[r2SCAN+rVV10 with HSE06 band edges] FePt(101)/CaTe(100) interface (remark: this method failed a lab check: a barrier's change between two metals on one substrate): electron barrier = 0.875 eV, hole barrier = 1.15 eV
[r2SCAN+rVV10] Au(111) on Si2CN4(100) (remark: this method failed a lab check: work of separation): work of separation = 0.849 J/m²